## cubic LaC2 (lanthanum dicarbide) (#205)
DFT-PBE results
ΔEf: 0.1 eV/atom
measured: LaC2 (I4/mmm): formation enthalpy = -17 kcal/mol (298 K)

## monoclinic Ni(OH)3·H2O (#7)
DFT-r2SCAN results
ΔEf: -1.0 eV/atom

## cubic CsKTl2F6 (#216), spin polarization neglected
DFT-r2SCAN results
ΔEf: -2.4 eV/atom

## cubic KSbO3 (potassium metaantimonate) (#227)
DFT-HSE06 results
ΔEf: -1.6 eV/atom

## monoclinic Li3Ni2In3O8 (#5)
r2SCAN+U results
ΔEf: -1.8 eV/atom

## tetragonal Pt3Hg2Zn (#123), spin polarization neglected
DFT-r2SCAN results
ΔEf: -0.2 eV/atom

## cubic Nb4O3 (#221)
DFT-PBE results
ΔEf: -1.3 eV/atom

## tetragonal KMnGa2As (#129)
DFT-r2SCAN results
ΔEf: -0.4 eV/atom

## monoclinic Cu(NO3)2 (copper(II) nitrate) (#15)
DFT-r2SCAN results
ΔEf: -0.3 eV/atom
measured: Cu(NO3)2 (phase not stated): formation enthalpy = -303 kJ/mol (298 K)

## monoclinic Pb2HgO2Cl2 (#12)
HSE06+D3 results
ΔEf: -1.1 eV/atom

## orthorhombic HgO (mercuric oxide) (#57)
r2SCAN+rVV10 results
ΔEf: -0.4 eV/atom
measured: HgO (montroydite (red, orthorhombic), Pnma): formation enthalpy = -90.83 kJ/mol, or -0.4707 eV/atom (298.15 K)

## LiN (Immm)
DFT-r2SCAN results
ΔEf: -0.4 eV/atom

## cubic Ti8H7 (#225)
DFT-r2SCAN results
ΔEf: -0.3 eV/atom

## hexagonal CaTeO3 (calcium tellurite) (#186)
DFT-PBE results
ΔEf: -1.9 eV/atom
measured: CaTeO3 (phase not stated): formation enthalpy = -1123 kJ/mol

## monoclinic La2MgZrO6 (#12)
DFT-r2SCAN results
ΔEf: -3.6 eV/atom

## RbKS (P-43m)
DFT-r2SCAN results
ΔEf: -1.2 eV/atom

## rock salt-derived Mg2NbN3 (#12)
DFT-r2SCAN results
ΔEf: -1.2 eV/atom

## MnSiO3 (Cc)
DFT-r2SCAN results
ΔEf: -2.5 eV/atom
measured: MnSiO3 (P-1): formation enthalpy = -315.7 kcal/mol (298 K, crystalline)

## orthorhombic Li3FeO4 (#31)
r2SCAN+U results
ΔEf: -1.7 eV/atom

## monoclinic Cs2RbInO3 (#12)
r2SCAN+rVV10 results
ΔEf: -1.6 eV/atom

## tetragonal Rb2PtBr2Cl4 (#139)
DFT-PBE results
ΔEf: -1.2 eV/atom

## rhombohedral Sc2Ni6Be11 (#166), spin polarization neglected
DFT-r2SCAN results
ΔEf: -0.3 eV/atom

## trigonal Ba2TaMoO6 (#164)
DFT-r2SCAN results
ΔEf: -2.9 eV/atom

## MnCo2NiC (P4/mmm)
DFT-r2SCAN results
ΔEf: 0.0 eV/atom